According to RPBE//rev-vdW-DF2, the reaction MoH2Cp2* → MoH2(Cp)* + (Cp)* on Mo(110) precovered with 1.7 (Cp) per nm² (1.75 nm² cell) (remark: the clean surface was searched harder than the layer) has an energy of the transition state less that on the clean surface, both relative to the gas of 1.06 eV.

At the ωB97M-V/C-PCM//B3LYP-D4 level, the aqueous cleavage of the Si-Si bond of SiH2-Si on an edge of a ten-atom cage cut from silicon and capped with H, as on a (100) face (a cluster model of silicon) by water (helped by H3PO4) (3 further explicit waters, etchant at 1 mol/L, direct path with no adduct) (remark: this method missed its lab check) shows a Gibbs energy of the reactant complex relative to the separated reactants (25 °C) of 45.1 kJ/mol, a Gibbs energy of the first transition state relative to the separated reactants (Si-O forms, Si-Si breaks and 2 H transfers, 25 °C) of 146.3 kJ/mol, a Gibbs energy of the intermediate relative to the separated reactants (with the bond broken and a new group on the center, 25 °C) of 123.9 kJ/mol, a Gibbs energy of the second transition state relative to the separated reactants (2 H transfers, 25 °C) of 134.8 kJ/mol and a Gibbs energy of the product complex relative to the separated reactants (25 °C) of -10.3 kJ/mol.

At the rev-vdW-DF2 level, the reaction CoO(EtCp)* → Co(EtCp)* + O* on Co(0001) (remark: this method missed its lab check) shows an activation barrier from the adsorbed reactant of 0.47 eV.

According to DFT-r2SCAN, Be impurity in cubic TiRu in Pm-3m, no. 221 (chemical potentials bounded by the elemental phases or spontaneous vacancy formation, competing compounds not considered) (remark: this method missed its lab check; may not be converged with the cell's size; this route is in doubt) has an equilibrium activation energy of diffusion by Ti vacancies, from its most stable site (Ru-rich) of 5.18 eV and an equilibrium activation energy of diffusion by Ti vacancies, from its most stable site (Ti-rich) of 8.05 eV.

At the rev-vdW-DF2 level, CuCl on Al-terminated θ-CuAl2(001) with 19.2 preadsorbed H atoms per nm² (surface cell area 1.46 nm²) shows a net Bader charge on the adsorbate of -0.59 e, a work function change on adsorption of -0.23 eV and a highest harmonic wavenumber of the adsorbate of 286 cm-1.

According to rev-vdW-DF2//r²SCAN+rVV10, Ta(NtBu)(NEt2)3 adsorbed on 4H-SiC(0001), with one H on each top Si atom (molecular adsorbate, areal density 0.64 nm⁻²) (remark: not checked against measurements) has an adsorption energy (negative if bound) of -0.75 eV.

According to PBE0-D3(BJ)/SMD//B3LYP-D4, Si–C bond cleavage in the low-k organosilicate cluster model Si(OH)F2–CH3 by OH⁻ with N(CH3)4⁺ in aqueous solution (with 3 extra water molecules treated explicitly, 1 mol L⁻¹ preassembled etchant, via an associative pathway) (remark: this method missed its lab check) has a Gibbs energy of the reactant complex relative to the separated reactants (25 °C) of -30.3 kJ/mol, a Gibbs energy of the first transition state relative to the separated reactants (Si-O forms and 2 H transfers, 25 °C) of 35.5 kJ/mol, a Gibbs energy of the intermediate relative to the separated reactants (adduct, 25 °C) of -25.2 kJ/mol, a Gibbs energy of the second transition state relative to the separated reactants (Si-C breaks and H transfer, 25 °C) of 108.5 kJ/mol and a Gibbs energy of the product complex relative to the separated reactants (25 °C) of -122.5 kJ/mol.

At the r²SCAN+rVV10 level, the reaction O-H* + AlMe2(OiPr) → O-AlMe(OiPr)* + CH4 (first ligand exchange) on hydroxylated monoclinic ZrO2(-111) with 2.3 terminal OH, 2.3 bridging OH and 2.3 H2O per nm² (1.33 nm² surface cell) shows a zero-point correction to the transition-state energy (relative to the separated reactants) of -0.05 eV and a zero-point correction to the reaction energy (from the separated reactants to the separated products) of 0.02 eV.

At the rev-vdW-DF2//r²SCAN+rVV10 level, the etch step *Pd + *F → PdF(g) (the Pd is an adatom, and takes F from the terrace) on Pd(111) at a terrace loading of 1.0 F/nm² (1.05 nm² surface cell) (remark: not checked against measurements; its electronic state is in doubt; the open-shell product is less sure) shows a reaction energy (to the separated products) of 2.53 eV and a desorption energy of the gaseous product of 2.74 eV.

At the HSE06 on r²SCAN geometries level, an O atom (bonded to 2 In, 1 Ga and 1 Zn at 2.00 to 2.32 Å) in amorphous InGaZnO_x (In/Ga/Zn molar ratio 1/4/1) (sample 7, generated by quenching, no defect introduced) (remark: such values missed their lab check; a learned potential made the glass; the sign means little, as η is near 1) shows a quadrupole coupling C_Q of ¹⁷O of -3.04 MHz.

At the DFT-r2SCAN level, P6_3mc GaN with a substitutional Bi_N concentration of 6.1×10²⁰ cm⁻³ (1.39% of N sites) (neutral dopants arranged periodically, fixed undoped r2SCAN cell, without spin-orbit interaction) (remark: not checked against measurements) shows a shift of the valence band edge on doping (aligned at the host's cores) of -0.095 eV, a spectral weight kept by the valence band edge of 86 %, a share of the valence band edge on Bi of 0.9 %, a shift of the conduction band edge on doping (aligned at the host's cores) of 0.012 eV, a spectral weight kept by the conduction band edge of 96 % and a share of the conduction band edge on Bi of 0.5 %.

At the LAK on r²SCAN geometries level, an O atom (bonded to 4 In; 2.78 Å from the defect) at an O vacancy holding two H (charge +2; as one H on metal and a hydroxyl; the missing O was bonded to 3 In; nearest metals In at 2.0 Å, In at 2.1 Å, In at 2.3 Å, Zn at 3.4 Å and In at 3.6 Å) in amorphous In-Zn oxide (In:Zn = 5:1) (remark: such values missed their lab check; a learned potential made the glass) shows a quadrupole coupling C_Q of ¹⁷O of -2.54 MHz.

According to r²SCAN + harmonic transition-state theory, an O vacancy near the interface of Al2O3 on 4H-SiC(0001) (3.4 Å into the amorphous Al2O3 from interface 1, the Si face, (0001), of 4H-SiC against Al2O3, total charge +1, reaction: H in the O vacancy → the vacancy + H on a nearby anion) (remark: one path at one site in one model; may include a change elsewhere in the stack; more than one step, with one saddle converged; only H's modes are counted; no tunnelling; not checked against measurements) has a kinetic isotope effect on the forward rate, hydrogen over deuterium (at 125 °C) of 2.1 and a kinetic isotope effect on the forward rate, hydrogen over deuterium (at 400 °C) of 1.7.

According to CCSD(T)//ωB97X-D3(BJ), the gas-phase dissociative ionization e⁻ + TaMeCl4 → TaCl4 + CH3⁺ + 2 e⁻ (remark: not checked against measurements) has a thermochemical threshold energy at 0 K of 12.14 eV.

At the DFT-r2SCAN level, the 14 O atoms (those within 4 Å of the defect) at an O vacancy holding one H (charge -1; as H on metal; the missing O was bonded to 2 Ga and 1 Zn; nearest metals Ga at 1.4 Å, Ga at 1.6 Å, Zn at 1.7 Å, Zn at 3.2 Å and Zn at 3.3 Å) in amorphous Ga-Zn-O with Ga:Zn = 1:5 (remark: not checked against measurements; a learned potential made the glass; it may ionize in a larger cell; metals trap two of the electrons, and in HSE06 such forms are almost never as stable as charge +1; without the cell's charged background, about 0.2 eV higher per unit of positive charge) shows a mean initial-state O 1s binding-energy shift (relative to the same atoms without the defect) of -0.19 eV.

According to transition-state theory on HSE06-D3(BJ)//r²SCAN+rVV10, the reaction O-H* + Ti(OtBu)4 → O-Ti(OtBu)3* + tBuOH (first ligand exchange) on α-cristobalite SiO2(101) with 4.9 single silanols per nm² (1.63 nm² cell) (remark: r2SCAN+rVV10 missed its lab check on barriers) has a log10 of the rate constant of crossing the barrier in s⁻¹ (from the adsorbed state, 100 °C) of 6.4, a log10 of the rate constant of crossing the barrier in s⁻¹ (from the adsorbed state, 200 °C) of 7.8, a log10 of the rate constant of crossing the barrier in s⁻¹ (from the adsorbed state, 300 °C) of 8.7 and a log10 of the rate constant of crossing the barrier in s⁻¹ (from the adsorbed state, 400 °C) of 9.3.

At the r²SCAN with half a core hole level, an O atom (neighbours In at 2.08 Å (which has 5 O), In at 2.09 Å (4 O), In at 2.18 Å (6 O); 2.61 Å from the defect) at an O vacancy (charge 0; the missing O was bonded to 3 In and 1 Zn; nearest metals In at 1.7 Å, Zn at 1.9 Å, In at 2.5 Å, In at 2.6 Å and In at 3.2 Å) in amorphous InGaZnO_x (In/Ga/Zn molar ratio 2/1/3) (remark: such values missed their lab check; a learned potential made the glass; includes a lasting rearrangement of the glass) shows a shift of the onset of the O K-edge absorption (relative to the same atom without the defect) of -1.31 eV and a shift of the centroid of the O K-edge absorption (relative to the same atom without the defect) of -0.31 eV.

At the PBEsol ΔSCF on r²SCAN+rVV10 geometries level, a C atom (in C5H7O2; bonded to H and 2 C) of reacted acetylacetone (enol) (split into C5H7O2 (on Si) and H (on N)) on bare (10-10) β-Si3N4 (surface coverage 0.76 nm⁻²) (remark: its lab check passed, but had no case like this; other products may be lower; less sure, as electrons probably drifted into a level that the hole pulls down) shows a core-level C 1s binding energy (from the vacuum level of the adsorbate-free surface, calibrated to one measured line) of 290.53 eV.

According to r²SCAN on HSE06 geometries, a complex of a substitutional Al atom and a substitutional N atom (AlC–NC) in cubic C in Fd-3m, no. 227 (charge -1, spin 1/2, about Cs symmetry, nucleus: C with 4 C at 1.49 to 1.55 Å, 1.49 Å from the atom with the most spin, mean of 2 alike) has a net spin on the atom (in its Voronoi cell) of -0.005 electrons.

According to ωB97M-V without VV10//ωB97X-D3(BJ), gaseous CrO2(OH)(OtBu) (name: (tert-butoxo)(hydroxo)dioxochromium) has a dipole moment of 2.94 D.

According to one-shot HSE06 on r²SCAN+rVV10 orbitals and geometries, an unsupported 6-cation-layer ZrO2 (-111) slab cleaved from the monoclinic P21/c phase (1 Zr of the second cation layer replaced by Be, with 1 O vacancy, per 44 Å² cell, no adsorbates) (remark: not checked against measurements; includes a lasting rearrangement of the host; includes a move of the O vacancy to the surface) has a solution energy (taking up wurtzite BeO and giving off monoclinic ZrO2) of 2.374 eV per Be.

At the LAK on r²SCAN geometries level, a Ga atom (with a share of the trapped electrons; neighbours O at 1.88, 1.88 and 1.93 Å; nearest metal Ga at 2.56 Å; 1.51 Å from the defect) at an O vacancy (charge 0; the missing O was bonded to 2 In and 2 Ga; nearest metals Ga at 1.5 Å, Ga at 1.7 Å, In at 2.5 Å, In at 2.7 Å and In at 3.6 Å) in amorphous In-Ga-O with In:Ga = 3:1 (remark: such values missed their lab check; a learned potential made the glass) shows a quadrupole coupling C_Q of ⁷¹Ga of 23.1 MHz and a field-gradient asymmetry η of 0.73.

At the optB88-vdW//rev-vdW-DF2 level, the reaction Hf(NH)Cl4* → Hf(HCl)NCl3* on Hf/N-terminated HfN(100) (remark: the same calculation in rev-vdW-DF2 missed its lab check; a lower path, on which other bonds change too, may exist; only an estimate, as no saddle converged) shows an activation barrier from the adsorbed reactant of 3.67 eV.

At the HSE06 on r²SCAN geometries level, an O atom (bonded to 2 Ga and 2 Zn at 1.89 to 2.16 Å) in amorphous Ga-Zn oxide (Ga:Zn = 1:1) (defect-free, quenched sample 5) (remark: such values missed their lab check; a learned potential made the glass) shows a quadrupole coupling C_Q of ¹⁷O of -3.74 MHz.

According to r²SCAN+rVV10, an isolated Pt atom on 2×1-reconstructed Si(100) with each dimer atom capped by one H has a distance to the nearest Si atom (at the easiest hop's saddle) of 2.43 Å, a height above the clean surface's outermost atom (at the easiest hop's saddle) of -1.44 Å, a Bader charge (at the easiest hop's saddle) of -1.55 e and a magnitude of its Hirshfeld spin moment (at the easiest hop's saddle) of 0.00 μB.

At the DFT-HSE06 level, Br on C's site in B4C in Cm (on the 2a site with 4 B neighbours at a mean 1.56 Å) (remark: this charge state isn't settled) shows a distance from the Br atom to its nearest neighbour, B (charge +3) of 1.93 Å, a displacement of the Br atom from the lattice site (charge +3) of 0.42 Å, a distance from the Br atom to its nearest neighbour, B (charge +2) of 1.93 Å, a displacement of the Br atom from the lattice site (charge +2) of 0.43 Å, a distance from the Br atom to its nearest neighbour, B (charge 0) of 1.92 Å and a displacement of the Br atom from the lattice site (charge 0) of 0.40 Å.

According to rev-vdW-DF2//r²SCAN+rVV10, the reaction O-H* + TaF5 → O-TaF4* + HF (first ligand exchange) on hydroxylated α-Al2O3(0001), with 15.3 bridging OH per nm² (1.37 nm² supercell) (remark: not checked against measurements) has a reaction energy (from the separated reactants to the separated products) of -1.35 eV, a reaction energy (from the separated reactants to the adsorbed products, before desorption) of -2.05 eV and a desorption energy of the gaseous product of 0.70 eV.

At the level of a mean-field microkinetic model on RPBE//rev-vdW-DF2 (worse than guessing on published processes), Ni on Ni(111) by thermal ALD, Ni(Me-amd)2/B2H6 (doses: 10 Pa for 2 s then 100 Pa for 10 s, with 5 s purges, Me-amd: N,N'-dimethylacetamidinate) (remark: this model missed its lab check; the model has no sink for the precursor's carbon, so any that stays limits growth; saturation is unsure, as dense layers rebuild the surface; no growth of Ni, with solid B favoured; that may be false, as this functional puts deposition too far uphill) shows a net Ni growth per cycle (100 °C) of 0.00 atoms/nm², a net Ni growth per cycle (200 °C) of 0.00 atoms/nm², a net Ni growth per cycle (300 °C) of 0.00 atoms/nm² and a net Ni growth per cycle (400 °C) of 0.00 atoms/nm².

According to optB86b-vdW on r²SCAN geometries, vacancy-mediated migration of Sn in hexagonal AlV2C in P6_3/mmc, no. 194 (substitutional on the Al site, paired with V_Al) (remark: the same calculation in r2SCAN missed its lab check) has an activation energy of diffusion at a fixed vacancy concentration of 0.44 eV.

According to ωB97M-V/SMD//B3LYP-D4, the intermediate in the aqueous cleavage of the Si-Br bond of Si(SiH3)3-Br (a cluster model of silicon after a halogen's etch) by acid hydrolysis with H3O⁺ (4 further explicit waters, etchant at 1 mol/L, associative path; at this point: adduct) has a Si-Br Wiberg bond order (bond to the leaving group) of 0.35, an intrinsic atomic orbital charge on the central Si of 0.29 e, an intrinsic atomic orbital charge on the leaving Br of -0.63 e and a Si-O Wiberg bond order (new bond) of 0.40.

According to DFT-r2SCAN, an O-vacancy center near the dielectric/semiconductor interface of HfO2/SiO2/s-Si0.75Ge0.25(001) (strained to Si) (0.3 Å into the Si0.75Ge0.25 from interface 1, the upper (001) face of Si0.75Ge0.25 against SiO2, total charge 0, reaction: Si-Si + H2S → Si-SH + H-Si) (remark: one path at one site in one model; an end point may not be fully relaxed; not checked against measurements) has an energy of the initial state relative to the neutral site alone and H2S in the gas of -0.97 eV.

According to DFT-HSE06, a complex of a Ti-on-Al substitution and a Zr-on-Al substitution (TiAl–ZrAl) in wurtzite AlN in P6_3mc, no. 186 (charge +1, spin 1/2, about Cs symmetry, nucleus: Al with 4 N at 1.88 to 1.93 Å, 3.0 Å from the atom with the most spin) (remark: the isotropic part lacks core polarization) has an isotropic ²⁷Al hyperfine coupling a of 22.7 MHz and an axial ²⁷Al hyperfine coupling b (A∥ = a + 2b) of 1.07 MHz.